DFT results

- Mg2SiGeSb4 in No. 82: DFT-PBEsol bulk modulus 45 GPa
- Ti2SeS in No. 74: DFT-r2SCAN formation energy -1.36 eV/atom
- HfNb in No. 11: DFT-HSE06 density of states within about 0.2 eV of the Fermi level 1.088 states/eV per atom, mean Fermi velocity 3.035 10⁵ m/s
- SrCa3Pb6Ga2 in R3m: DFT-r2SCAN (remark: without LO-TO splitting) highest zone-center phonon frequency 152 cm-1